[AM05] hexagonal MoP: density of states N(E) averaged over approximately EF ± 0.4 eV = 0.411 states/eV per atom
[LAK] Al3 Ni2 [I4/mmm, No. 139]: density of states N(E) averaged over approximately EF ± 0.4 eV = 0.269 states/eV per atom
[BEEF-vdW] In1 Nb4 Pd1 [Cmmm, No. 65]: density of states N(E) averaged over approximately EF ± 0.4 eV = 0.761 states/eV per atom
[DFT (PBEsol)] Cr1 Hf1 Se1 Zr1 [Amm2, No. 38], superlattice period 1 + 1: density of states N(E) averaged over approximately EF ± 0.4 eV = 0.751 states/eV per atom
[OFR2] Ge1 Pt1 Si1 Y1 [Amm2, No. 38], superlattice period 1 + 1: density of states N(E) averaged over approximately EF ± 0.4 eV = 0.320 states/eV per atom
[WC] Ca1 Ge4 Ni2 Sn2 Sr1 [Aem2, No. 39], superlattice period 2 + 2: density of states N(E) averaged over approximately EF ± 0.4 eV = 0.350 states/eV per atom
[DFT (PBEsol)] TaNb2In [P2/m], 1 + 1 superlattice: density of states N(E) averaged over approximately EF ± 0.4 eV = 0.718 states/eV per atom
[DFT (PBEsol)] Pd1 Pt1 Sb2 Tm2 [P4̄m2, No. 115], superlattice period 1 + 1: density of states N(E) averaged over approximately EF ± 0.4 eV = 2.499 states/eV per atom, spin polarisation near the Fermi level = -83.25 %, largest atomic spin magnetic moment = 1.502 μ_B
[r2SCAN meta-GGA] Cu3 Sn1 [I4/mmm, No. 139]: density of states N(E) averaged over approximately EF ± 0.4 eV = 0.238 states/eV per atom
[r2SCAN meta-GGA] Nb2NiPt [Pmm2], 3 + 3 superlattice: density of states N(E) averaged over approximately EF ± 0.4 eV = 0.872 states/eV per atom
[rev-vdW-DF2] CdI2-type VTe₂: density of states N(E) averaged over approximately EF ± 0.4 eV = 0.857 states/eV per atom, spin polarisation near the Fermi level = 21.69 %, largest atomic spin magnetic moment = 0.788 μ_B
[DFT (PBEsol)] Ir2 Ni1 Pt1 [I4̄m2, No. 119]: density of states N(E) averaged over approximately EF ± 0.4 eV = 1.143 states/eV per atom, GH = 155.4 GPa, Young's modulus (Voigt–Reuss–Hill average) = 402.2 GPa, elastic stiffness constant C11 = 472.3 GPa, elastic stiffness constant C12 = 264.1 GPa, elastic stiffness constant C13 = 239.7 GPa